Calculated properties

CCSD(T)//PBE0-D3(BJ) run on gas-phase reaction Ni(CO)3(PH3) → Ni(CO)2(PH3) + CO (remark: the program warned about an electronic state) finished: bond dissociation enthalpy (BDE) at 298 K = 130.3 kJ/mol
PBE0-D3(BJ) run on gas-phase reaction GaPh3 → GaPh2 + Ph finished: d(Ga-C) to the leaving ligand in the reactant = 1.947 angstrom, total Wiberg-Mayer bond order to the leaving ligand = 0.88, relaxed force constant of the dissociating bond = 244 N/m, QTAIM charge of the leaving ligand in the reactant = -0.45 e, electronic dissociation energy with fragments kept at their geometries in the reactant = 383 kJ/mol